DFT results

With r²SCAN+rVV10 with HSE06 band edges, we obtain for the YP(100)/AuI(001) contact (remark: this method failed a lab check: a barrier's change between two metals on one substrate) an n-type Schottky barrier height of 1.07 eV and a p-type Schottky barrier height of 1.03 eV.